First-principles data

PdAg2Au8 (space group C2/m) / DFT (r2SCAN) / electric field gradient (EFG) V_zz at silver nuclei: -1.06 ×10²¹ V/m² / EFG asymmetry (Ag): 0.43
orthorhombic CsTl2MgCl5 (space group Immm) / r2SCAN+rVV10 / electric field gradient (EFG) V_zz at magnesium nuclei: -0.157 ×10²¹ V/m² / EFG asymmetry (Mg): 0.81 / Mg quadrupolar coupling constant C_Q (absolute value): 0.755 MHz / highest zero-field quadrupole resonance frequency of the Mg nuclei: 0.206 MHz